Simulation summary

With ωB97M-V//ωB97X-D3(BJ), we obtain for the gas-phase dissociative electron attachment e⁻ + CF3OCF=CF2 → CF2OCFCF2 + F⁻ (parent molecule: perfluoro(methyl vinyl ether)) (remark: not checked against measurements) a 0 K thermochemical threshold energy of 2.16 eV.